Computed values

Ru6AgCu (No. 12)
functional: DFT-PBEsol
average volume per atom: 14 Å³/atom